Calculated properties

DD-PBE0 on HSE06 geometries predicts that Mg on Al's site next to interstitial H in θ-Al2O3 (C2/m) (charge +1, spin 1/2, on the Al site with 6 O at a mean 1.93 Å, about C1 symmetry, nucleus: Al with 6 O at 1.87 to 1.98 Å, 1.98 Å from the atom with the most spin) (remark: HSE06, which gave the structure, may spread the hole too far) has an e²qQ/h of ²⁷Al of 5.44 MHz and a Voronoi atomic spin population ρ of -0.006 electrons.
LAK on r2SCAN geometries gives an O atom (bonded to 1 In and 2 Zn at 1.90 to 2.11 Å) in amorphous 1:3:6 indium-gallium-zinc oxide (pristine structure from quench run 8) (remark: such values missed their lab check; a learned potential made the glass) a ¹⁷O quadrupolar coupling constant C_Q of 4.80 MHz.
LAK on r2SCAN geometries gives an O atom (neighbours Ga at 1.82 Å (which has 4 O), Ga at 2.05 Å (5 O), In at 2.19 Å (5 O); 2.48 Å from the defect) at an O vacancy with one H 3.3 Å away (charge -1; as H on metal; the missing O was bonded to 1 In and 2 Ga; the metals nearest to the vacant site are In at 1.5 Å, Ga at 1.7 Å, Ga at 2.7 Å, Ga at 3.5 Å and In at 3.7 Å) in amorphous indium gallium oxide with an atomic In:Ga ratio of 1:1 (remark: such values missed their lab check; a learned potential made the glass; metals trap two of the electrons, and in HSE06 such forms are almost never as stable as charge +1) a ¹⁷O quadrupolar coupling constant C_Q of 5.40 MHz and a ηQ of 0.10.
rev-vdW-DF2 gives the reaction HCOOH* → HCO* + OH* on Ir(211) precovered with 1.6 hfac per nm² (1.82 nm² cell, hfac: hexafluoroacetylacetonate) (remark: the barrier may be too high, as the path starts above the reactants' lowest state) a stretched C-O bond length in the TS geometry (bond breaking) of 1.88 angstrom, a modulus of the imaginary harmonic frequency of the transition structure on a rigid slab of 299 cm^-1, a net Bader charge of the adsorbate at the transition state of -0.51 e and an E_ZPE(TS) − E_ZPE(IS) of -0.05 eV.
HSE06-D3(BJ)//r2SCAN+rVV10 predicts that the reaction O-AlH2(NEtMe2)* + NH3 → O-AlH(NH2)(NEtMe2)* + H2 (co-reactant's ligand exchange; following O-H* + AlH3(NEtMe2) → O-AlH2(NEtMe2)* + H2; the grafted Al is bonded to one O of the surface) on low-cristobalite SiO₂(101) carrying 4.9 single (Q³) SiOH groups per 100 Å² (1.63 nm² surface cell) (remark: not checked against measurements) has a reactant adsorption energy (negative if bound) of -0.69 eV, an E(separated products) − E(separated reactants) of -0.77 eV, an energy of the separated products relative to the separated reactants for the best site identified of -0.86 eV, a ΔE_rxn from separated reactants to products still adsorbed on the surface of -0.86 eV and a desorption energy of the gas-phase product of 0.09 eV.
transition-state theory with Eckart tunneling on CCSD(T)//ωB97X-D3(BJ) predicts that the vapor-phase ligand metathesis of CrO₂Cl₂ with SiH(CH₃)₃ giving CrH(O)₂Cl and SiCl(CH₃)₃ (remark: not checked against measurements; its basis overbinds saddles with such heavy atoms, so the barrier is probably too low) has a log10 of the high-pressure-limit rate constant (cm³ molecule⁻¹ s⁻¹) at 100 °C of -24.0, a log10 of the high-pressure-limit rate constant (cm³ molecule⁻¹ s⁻¹) at 200 °C of -22.1, a log10 of the high-pressure-limit rate constant (cm³ molecule⁻¹ s⁻¹) at 300 °C of -20.8 and a log10 of the high-pressure-limit rate constant (cm³ molecule⁻¹ s⁻¹) at 400 °C of -19.9.
r2SCAN on HSE06 geometries gives the N–vacancy complex (N_{P}–V_{In}) in cubic indium phosphide (F4̄3m) (charge -2, spin 1/2, about Cs symmetry, nucleus: P with 3 In at 2.52 to 2.53 Å, 3.99 Å from the atom with the most spin, mean of 2 alike) a Voronoi atomic spin population ρ of 0.027 electrons.
harmonic transition-state theory on RPBE//rev-vdW-DF2 predicts that the dissociation of adsorbed CH₃CH(CH₃)NCHCNC(CH₃)CH₃ into adsorbed CH₃CH(CH₂)NCHCNC(CH₃)CH₃ and H on the Co/Si-terminated CoSi₂(110) surface has a log10 of the rate constant of the forward reaction in s⁻¹ at 200 °C of 2.1, a log10 of the rate constant of the forward reaction in s⁻¹ at 300 °C of 3.9, a log10 of the rate constant of the forward reaction in s⁻¹ at 400 °C of 5.1 and a log10(k_rev/s⁻¹) at 300 °C, per site at unit coverages of 3.1.
DD-RSH-CAM gives Bi incorporated on the S sublattice (Bi_{S}) in ordered GeSe₀.₂₅S₀.₇₅ (P1̄) (chemically ordered alloy, 2i site, 3 Ge neighbors, mean bond length 2.43 Å) (remark: a charge may not be stable; a further charge may be stable; this method missed its lab check) a maximum stable charge state, q_max of 1 e.
PBEsol on r2SCAN geometries gives one impact of a neutral 50 eV Ar atom on dimerized Si(100) (2×1) with a single H chemisorbed on every dimer atom (perpendicular incidence, path 0.35 Å from H lying 1.4 Å above the top and 0.28 Å from Si lying at the top itself, slab temperature 0 K, at the time of largest force on the projectile) (remark: not checked against measurements; one trajectory, not a mean) a potential energy with respect to the substrate at rest and the projectile at infinite separation of 17.49 eV.
DFT-PBEsol predicts that diffusion of ruthenium along the Σ3 (112)[11̄0] symmetrical tilt grain boundary in face-centered cubic rhodium (remark: the same calculation in r2SCAN missed its lab check) has a sum of migration energy along [11̄0] and any defect formation energy of 2.96 eV and a sum of migration energy along [111̄] and any defect formation energy of 2.96 eV.
PBEsol on HSE06 geometries predicts that the Si–vacancy complex (Si_{As}–V_{As}) in zinc-blende gallium arsenide (charge -1, spin 1/2, about C1 symmetry, nucleus: Ga with 3 As at 2.50 to 2.62 Å and 1 Ga at 2.90 Å, 3.58 Å from the atom with the most spin) (remark: this charge is never the stable one) has a Voronoi atomic spin population ρ of 0.043 electrons.
DFT-PBEsol predicts that the band of the bend of CH bonded to two C and Ru (mixed with the bend of CH bonded to two C; the 3rd highest in wavenumber of 6 such; 3 modes per cell) at the reacting site after the step RuCp2 → Ru(C5H5)* + C5H5* on bare Al(111) surface (1.1 nm² supercell) (remark: not checked against measurements; the product may have lower forms) has a surface-normal component of the infrared intensity per cell of 0.1 km/mol.
hybrid DFT (HSE06) predicts that the Mg–H complex (Mg_{B}–Hᵢ) in boron nitride (F4̄3m) (charge -1, spin 1/2, about C3v symmetry, nucleus: Mg with 1 H at 1.67 Å and 4 N at 1.80 to 1.85 Å, part of the defect, 1.67 Å from the atom with the most spin) (remark: this charge is never the stable one) has a ²⁵Mg quadrupolar coupling constant CQ of -11.3 MHz, a quadrupolar asymmetry parameter ηQ of 0.00, a Voronoi atomic spin population ρ of 0.015 electrons, an atomic s spin population ρs (PAW sphere) of -0.001 electrons, a l = 1 component of the spin population in the atom's PAW sphere of 0.004 electrons and an integrated d spin density inside the atomic PAW sphere of 0.015 electrons.
binary-encounter-Bethe (BEB) theory on G0W0 levels//ωB97X-D3(BJ) gives gaseous InH3(SMe2) (name: (dimethyl sulfide)trihydridoindium) (remark: not checked against measurements) a Maxwellian electron-impact ionization rate coefficient at Te = 2 eV of 5.4e-16 m³/s, a Maxwellian electron-impact ionization rate coefficient at Te = 3 eV of 4e-15 m³/s, a Maxwellian electron-impact ionization rate coefficient at Te = 5 eV of 2.4e-14 m³/s and a Maxwellian electron-impact ionization rate coefficient at Te = 10 eV of 1.2e-13 m³/s.
hybrid DFT (HSE06) predicts that the Fe–S complex (Fe_{Ga}–S_{O}) in beta-gallium oxide (lowest formation energy configuration for each q) (remark: the supercell may bias an open shell's anisotropy; not checked against measurements) has a lowest principal value of the force dipole tensor at defect charge q = -1, Fermi level at the top of the valence band (positive when it dilates the crystal) of 13.9 eV, a middle eigenvalue of the elastic dipole tensor, charge state -1, EF at the valence band maximum (positive for lattice expansion) of 17.5 eV and a P1 in the -1 charge state for EF = Ev (elastic dipole principal values ordered P1 ≥ P2 ≥ P3, positive for dilatation of the crystal) of 22.6 eV.
RPBE on rescaled r2SCAN geometries predicts that a free-standing 0.76 nm thick (111) film of CoSi (P213) (12 atomic layers, unlike faces with the top one Co-terminated and cut 0.71 Å above the next Si layer, with 3 O atoms/nm² adsorbed in an ordered layer on the top face) (remark: not checked against measurements) has an adsorption energy per O atom relative to ½ O₂ (negative = bound, no ZPE) of -2.83 eV.
ωB97M-V/SMD//B3LYP-D4 with 12 explicit outer waters gives the reaction [Cr(HSO₄)(H₂O)₅]²⁺ ⇌ [Cr(SO₄)(H₂O)₅]⁺ + H⁺ in aqueous solution (ligand, in any protonation state: sulfate) (remark: this method missed its lab check; the method's mean absolute error on like measurements is 1.6 log units; a structure keeps a stray imaginary mode) an acidity constant pK_a at 25 °C of -3.9 and a ΔG° of reaction at 25 °C of -22.5 kJ mol⁻¹.
LAK on r2SCAN geometries predicts that the O atom (of those within 4 Å) whose 1s level changes most at interstitial H (charge -1) in amorphous 3:1:1 indium-gallium-zinc oxide (remark: such values missed their lab check; a learned potential made the glass; some sites aren't minima in HSE06; some sites include a lasting rearrangement of the glass; most sites probably have a lower form) has an absolute value of C_Q(¹⁷O), averaged over 32 sites of 3.59 MHz, a ¹⁷O NMR quadrupolar coupling magnitude abs(C_Q), lowest of 32 sites of 1.76 MHz, a largest absolute ¹⁷O NQCC (C_Q) of 32 oxygen sites of 5.08 MHz, a site-to-site variation in the absolute ¹⁷O quadrupole coupling constant C_Q (1σ, 32 sites) of 0.97 MHz, a ¹⁷O NMR quadrupolar coupling magnitude abs(C_Q), averaged over the 3 sites with 2 O–In and 1 O–Ga bonds each of 4.33 MHz and a ¹⁷O NMR quadrupolar coupling magnitude abs(C_Q), averaged over the 4 sites with 2 O–In and 1 O–Zn bonds each of 3.98 MHz.
LAK on r2SCAN geometries predicts that a Zn atom (bonded to 4 O; 3.82 Å from the defect) at interstitial H (charge +1; as a hydroxyl; nearest metals Zn at 2.3 Å, Zn at 2.4 Å, Ga at 2.5 Å, Zn at 2.5 Å and Zn at 2.5 Å) in amorphous gallium zinc oxide with an atomic Ga:Zn ratio of 1:2 (remark: such values missed their lab check; a learned potential made the glass) has a ⁶⁷Zn C_Q of 29.4 MHz.
r2SCAN molecular dynamics predicts that the P recoil in gallium phosphide (F4̄3m) (individual trajectory, 144-atom cell, T = 0 K, struck atom bound to 4 Ga atoms and given 14.3 eV of kinetic energy, directed about 3° from [1̄1̄1̄] and 3° from the direction of a bonding partner, Ga atom 2.4 Å forward along the recoil axis at a lateral offset of 0.1 Å) (remark: the pseudopotentials are a few % off in the closest collision) has a distance of the primary knock-on atom (PKA) from its initial position at 3.6 fs of 0.34 angstrom, a distance of the primary knock-on atom (PKA) from its initial position at 6.12 fs of 0.56 angstrom, a distance of the primary knock-on atom (PKA) from its initial position at 9.06 fs of 0.77 angstrom, a distance of the primary knock-on atom (PKA) from its initial position at 12.87 fs of 0.90 angstrom, a distance of the primary knock-on atom (PKA) from its initial position at 16.93 fs of 0.84 angstrom and a distance of the primary knock-on atom (PKA) from its initial position at 26.25 fs of 0.44 angstrom.
HSE06 on r2SCAN geometries gives AlP:O (F-43m, N_O = 7.6×10²⁰ cm⁻³, 3.12% of P sites) (periodic doping, neutral charge state, lattice vectors held at pristine r2SCAN values, 3m symmetry at the dopant, SOC off) (remark: not checked against measurements; one dopant per cell can't show mixed charge states) a number of free charge carriers in the host bands per impurity atom of 0.00.
DFT (r2SCAN) predicts that a Zn atom (bonded to 4 O; 3.44 Å from the defect) at interstitial H (charge -1; as a hydroxyl; nearest metals In at 2.4 Å, Zn at 2.5 Å, Zn at 2.5 Å, In at 2.6 Å and Zn at 3.4 Å) in amorphous indium zinc oxide with an atomic In:Zn ratio of 1:2 (remark: such values missed their lab check; a learned potential made the glass; it may ionize in a larger cell; metals trap two of the electrons, and in HSE06 such forms are almost never as stable as charge +1) has a ⁶⁷Zn C_Q of 13.9 MHz and a ηQ of 0.63.
rev-vdW-DF2 gives CH3 adsorbed on Al-terminated Al3Ta(110) precovered with 8.6 CH3 per nm² (1.4 nm² cell) (remark: the layer has a lower arrangement that the search missed) a total net Bader charge summed over the adsorbate atoms of -0.66 e, an adsorption-induced work function change of 0.03 eV and a highest-frequency harmonic mode of the adsorbate of 3092 cm^-1.
r2SCAN+rVV10 predicts that the etch step (*Ge)2(*GeH)Ge(SH) + H2O(g) + H2O(g) → (*Ge)2Ge(OH)(SH) + *GeH2 + H2O(g) (H2O breaking the Ge-Ge dimer bond, with a second H2O as the proton's relay) on germanium (100)-(2×1) whose dimers each hold one SH and one hydrogen, with all SH on the same side of the row (one Ge atom whose starting neighbours are S at 2.26, Ge at 2.45, Ge at 2.46 and Ge at 2.50 Å, A = 1.28 nm²) has a ZPVE correction to the activation barrier from the adsorbed state of -0.04 eV, a ZPE correction to the transition-state energy (vs. separated reactants) of 0.15 eV, a zero-point vibrational energy correction to the coadsorption energy of both reactants before reaction of 0.19 eV and a ZPE(separated products) − ZPE(separated reactants) of -0.01 eV.
DFT (r2SCAN) gives an O atom (bonded to 3 In and 1 Zn; 3.50 Å from the defect) at an O vacancy (charge 0; the missing O was bonded to 2 In and 2 Ga; nearest metals In at 1.9 Å, Ga at 2.1 Å, Ga at 2.2 Å, In at 2.4 Å and Zn at 2.9 Å) in amorphous 2:1:2 indium-gallium-zinc oxide (remark: not checked against measurements; a learned potential made the glass; it may ionize in a larger cell; with the core hole its sign may differ) an O 1s BE shift (initial state only) vs. mean O BE of the defect-free film of 0.33 eV and an O 1s BE shift (initial state only, same atom, defective minus pristine) of 0.10 eV.
BEEF-vdW on rev-vdW-DF2 geometries gives an ordered monolayer of the thiol C4H10S (R-SH → RS* + H*, R = butyl, H* on a surface anion) on clean monoclinic ZrO₂(001) (grafting density 3.73 molecules/nm², 1 per simulation cell) (remark: this kind of calculation missed its lab check; such changes were mostly too negative; the surface may rebuild to a lower form) a work function shift relative to the uncoated surface, from the vacuum potential step in the absence of band bending of -0.37 eV.
r2SCAN+rVV10 predicts that SiMe3Cl adsorbed on amorphous Ta2O5 with 4.7 OH per nm² (coverage 0.79 per nm², reacted: split into SiC3H9 (on O) and Cl (unbound), 1 Si-Cl bond opened) (remark: not checked against measurements; one small patch, and a learned potential made the glass; the surface is metastable, as it has a lower form; other products may be lower) has an energy of reactive adsorption from the gas phase, negative for exothermic adsorption of -1.50 eV.
DFT-PBEsol gives interstitial S (Sᵢ) diffusion in cubic aluminum arsenide (path: the lowest for long-range travel, charge 0) (remark: not checked against measurements) a lowest eigenvalue of the saddle-point elastic dipole tensor relative to the orientation-averaged ground state (positive for lattice expansion) of -3.9 eV, an intermediate principal value of the saddle-point elastic dipole tensor relative to the orientation-averaged ground state (positive = expansive) of 3.9 eV and a largest eigenvalue of ΔPij = Pij(saddle) − ⟨Pij(ground state)⟩ averaged over orientations (positive for lattice expansion) of 4.1 eV.
PBEsol ΔSCF on r2SCAN+rVV10 geometries predicts that a Cl atom (bonded to Ge, and to Ti of the surface; one of 4 alike) of intact adsorbed GeCl4 on clean TiN(100) (coverage = 0.86/nm2) (remark: not checked against measurements; partly dissociated, with a bond stretched by over 18%) has a ΔBE(Cl 2p3/2) vs. Cl bonded to Ge in GeCl₄(g) (adsorbate-free surface work function Φ added) of -4.79 eV.
harmonic transition-state theory on rev-vdW-DF2 predicts that the reaction Si2Cl6* → SiCl2SiCl3* + Cl* on Ni/Si-terminated NiSi(111) precovered with 5.2 Cl per nm² (1.16 nm² cell) (remark: this method missed its lab check on clean surfaces' barriers; the barrier may be too high, as the path starts above the reactants' lowest state; the layer rearranges into a higher form than its reference, and a lower one may exist; the search may have missed a lower arrangement of the layer; may be too fast, as any rise to the separated fragments isn't counted) has a log10 of the rate constant of the forward reaction in s⁻¹ at 200 °C of -4.3, a log10 of the rate constant of the forward reaction in s⁻¹ at 300 °C of -1.4, a log10 of the rate constant of the forward reaction in s⁻¹ at 400 °C of 0.6 and a log10 of the reactive sticking coefficient at 300 °C, neglecting site blocking by the layer of -14.6.
r2SCAN+rVV10 predicts that the reaction CH3* + H* → CH4(g) (recombinative desorption) at two bonded surface atoms (Ga-CH3 and N-H) on otherwise adsorbate-free GaAs(110) surface (surface cell area 1.35 nm²) (remark: not checked against measurements) has a reaction energy ΔEr to the isolated products of 0.91 eV, an E_rxn, adsorbed final state, no desorption of 0.71 eV and a desorption energy of the gaseous product of 0.20 eV.